Computed values

LDA predicts that Sb on the Ta site in MoTaS2Se2 (#156) (1-in-4 replacement) (remark: doubtful: it includes the strain energy of another functional's geometry) has a substitution energy of 4.43 eV.
r²SCAN predicts that B on the C site (site 1 of 2) in Si3CGe2 (#8) (1-in-6 replacement) has a substitution energy of -0.91 eV.
LAK predicts that Ge substituting for P in Al2PAs (P-4m2) (1 in 8) (remark: doubtful: it includes the strain energy of another functional's geometry) has a substitution energy of 2.74 eV.
PET-OMAD-S (machine-learned potential) gives P on the C site (next to 1 Nb and 3 Si) in NbSiC2 (#186) (1-in-16 replacement) a substitution energy of -0.12 eV.
revPBE gives Si on the As site (next to 3 Al and 1 Ga) in AlGa2As2Sb (#156) (1-in-8 replacement) (remark: doubtful: it includes the strain energy of another functional's geometry) a substitution energy of 1.36 eV.
PBE predicts that Cl on the Se site (site 1 of 2) in Zn3SSe2 (#156) (1-in-8 replacement) has a substitution energy of 1.09 eV.
PBE predicts that Se on the S site (next to 2 Mo and 1 Ti) in ReMo2TiS8 (#25) (1-in-16 replacement) (remark: doubtful: it includes the strain energy of another functional's geometry) has a substitution energy of 0.30 eV.
r²SCAN predicts that As on the S site (site 1 of 4) in Zn3Cd3S4Se2 (#156) (1-in-12 replacement) (remark: doubtful: it includes the strain energy of another functional's geometry) has a substitution energy of 2.63 eV.